Simulation summary

With r2SCAN+rVV10 with HSE06 band edges, we obtain for the Cu$_2$GeTe$_3$(010)/InSe(0001) [P-6m2] contact, coincidence cell 2 (remark: this method failed a lab check: a barrier's change between two metals on one substrate) an electron injection barrier of 0.270 eV and a hole injection barrier of 0.831 eV.
With r2SCAN+rVV10 with HSE06 band edges, we obtain for the V(110)/cubic BN(110) contact (remark: this method failed a lab check: a barrier's change between two metals on one substrate) an electron injection barrier of 2.77 eV and a hole injection barrier of 3.02 eV.
Calculations on the AuZn(110)/La$_2$Si$_2$O$_7$(011) contact with r2SCAN+rVV10 with HSE06 band edges (remark: this method failed a lab check: a barrier's change between two metals on one substrate) yield an electron injection barrier of 4.13 eV and a hole injection barrier of 2.82 eV.
Calculations on ZrSi on Ge(001) with r2SCAN with HSE06 band edges yield an electron injection barrier of 0.514 eV and a hole injection barrier of 0.138 eV.